Simulation summary

compound & space group & theory & result & expt. \\
\hline
9R-barium rhodate & - & r2SCAN meta-GGA & unscreened plasma frequency 1.00 eV; Fermi velocity v_F (rms) 1.47 ×10⁵ m/s; product of electrical resistivity ρ and carrier mean free path λ 82.7 ×10⁻¹⁶ Ω m²; minimum plasma frequency 0.72 eV; ħω_p (max) 1.41 eV; product of resistivity and electron mean free path along the most favourable axis 50.7 ×10⁻¹⁶ Ω m² & - \\
tetragonal Ba2MgAg4Sn3 & No. 115 & r2SCAN meta-GGA & bare Drude plasma energy 3.88 eV; lowest unscreened intraband plasma energy over electric-field directions 3.21 eV; lowest plasmon excitation energy 10.49 eV; LSPR quality factor −ε′/ε″ (λ = 633 nm) 0.36; solar-weighted absorptance of an optically thick sample 43 %; luminous transmittance T_lum for a 10 nm thin film 37 % & - \\
monoclinic C8H16Br2S2Se & No. 15 & r2SCAN+rVV10 shifted to the HSE06 gap & n at 589 nm along the indicatrix axis 15° from the crystallographic c axis 1.81; n_b(589 nm) 2.23; index of refraction at 38° to the a-axis for a wavelength of 589 nm 2.31 & - \\
rhombohedral Ca3Pt8Ge & No. 160 & r2SCAN meta-GGA & V/N 18.7 Å^3/atom & - \\
hexagonal La2BiAs & No. 194 & r2SCAN+rVV10 & volume-normalized absorption cross section of a small nanosphere in water (400–700 nm) 11 μm²/μm³; volume-normalized absorption cross section of a small nanosphere in water (700–1350 nm) 4.5 μm²/μm³ & - \\
tetragonal La8NiIr5 & No. 82 & r2SCAN meta-GGA & resistivity–mean free path product along the worst axis 31.9 ×10⁻¹⁶ Ω m² & - \\
orthorhombic Sc3Cu6Ga5 & No. 71 & r2SCAN meta-GGA & per-atom electron population of the occupied Sc(3d) states 1.9; barycentre of the filled part of the Sc 3d band referenced to the Fermi energy -1.97 eV; per-atom electron population of the occupied Cu(3d) states 9.7; barycentre of the filled part of the Cu 3d band referenced to the Fermi energy -3.45 eV; per-atom electron population of the occupied Ga(4s) states 1.2; barycentre of the filled part of the Ga 4s band referenced to the Fermi energy -6.98 eV & - \\
Cu12Sb4S13 & I-43m & r2SCAN meta-GGA & ρ 5.06 g/cm^3 & density 5.024 g/cm³ (tetrahedrite, 299 K, X-ray cell volume) \\
orthorhombic LaRhGa4 & No. 51 & r2SCAN meta-GGA & ⟨V_Bader⟩(La) 22.4 Å^3; ⟨V_Bader⟩(Rh) 19.8 Å^3; ⟨V_Bader⟩(Ga) 17.8 Å^3 & - \\
LiMn2F6 & C2 & r2SCAN+U & per-atom electron population of the occupied Mn(3d) states 4.9; barycentre of the filled part of the Mn 3d band referenced to the valence band edge E_v -3.12 eV; per-atom electron population of the occupied F(2p) states 5.7; barycentre of the filled part of the F 2p band referenced to the valence band edge E_v -4.49 eV & - \\
tetragonal Ba2PdPt4Sn3 & No. 115 & r2SCAN meta-GGA & density of states at the Fermi level 0.53 per eV per atom & - \\
Cs6HI3Cl2 & C2/m & r2SCAN+rVV10 shifted to the HSE06 gap & absorption threshold for vertical transitions at α = 1 μm⁻¹ 4.55 eV; theoretical excess of the optical onset over the energy gap 0.24 eV; absorption threshold for vertical transitions at α = 10 μm⁻¹ 4.77 eV; direct contribution to the absorption coefficient at 589 nm 0.00 per μm; theoretical maximum power conversion efficiency of a 0.5 μm thick solar cell from direct absorption 0.0 % & - \\
monoclinic RbKSiS3 & No. 12 & r2SCAN+rVV10 & electron effective mass 0.91 m₀ & - \\
α-bismuth stannate & No. 9 & HSE06 hybrid DFT & theoretical energy band gap 3.75 eV & Bi2Sn2O7 (phase not stated): optical gap 2.75 eV (Tauc plot, hydrothermal powder, UV-vis diffuse reflectance) \\
orthorhombic CICl2F3 & No. 64 & r2SCAN+rVV10 & V/N 20.4 Å^3/atom & - \\
Ti6WIn & R-3m & r2SCAN meta-GGA & N_3d(E_F) of Ti in states/(eV·Ti atom) 0.79; N_5d(E_F) of W in states/(eV·W atom) 0.46; N_5s(E_F) of In in states/(eV·In atom) 0.031; N_5p(E_F) of In in states/(eV·In atom) 0.52 & - \\
SrNb2S4 & Pbcm & r2SCAN + SOC & spin-orbit-induced spin splitting in the valence band 0.00 meV; valence-band spin-splitting constant 0.00 eV Å; conduction-band spin splitting 0.00 meV; k-linear conduction-band spin-splitting coefficient 0.00 eV Å & - \\
orthorhombic Ti3TaNb4 & No. 71 & r2SCAN meta-GGA & magnitude of the Ti spin magnetic moment with spin-orbit coupling 0.60 μB; net spin magnetic moment including spin–orbit interaction 2.51 μB per formula unit & - \\
CaAgBiS3 & P21/m & r2SCAN meta-GGA & barycentre of the filled part of the S 3p band referenced to the valence band edge E_v -2.55 eV & - \\
tetragonal KAuTe2 & No. 127 & r2SCAN+rVV10 & effective mass of electrons in the (001) plane 2.8 m₀; effective electron mass in the c direction 0.24 m₀ & - \\
orthorhombic Sr7Al4Sn9 & No. 42 & r2SCAN meta-GGA & density of states at the Fermi level 0.35 per eV per atom & - \\
tetragonal Y2RhIr3Si4 & No. 115 & r2SCAN meta-GGA & absorptive part of the interband relative permittivity at 3 eV 10; absorptive part of the interband relative permittivity at 5 eV 8.0 & - \\
orthorhombic La2NiS & No. 63 & r2SCAN meta-GGA & absorptive part of the interband relative permittivity at 3 eV 6.6; absorptive part of the interband relative permittivity at 5 eV 4.9 & - \\
C11H15N3O2 & C2/c & r2SCAN+rVV10 & V/N 8.4 Å^3/atom & - \\